Calculated properties

* gaseous NEt, name: ethylnitrene: ωB97M-V//ωB97X-D3(BJ) spin multiplicity of the lowest electronic state 3